Computed values

sapphire (Al₂O₃), V_O–V_O, charge state -1, total spin 1/2, approximate point group Ci (-1) / r2SCAN on HSE06 geometries / total spin-up minus spin-down population of the Al atoms: 0.76 electrons / total spin-up minus spin-down population of the O atoms: 0.24 electrons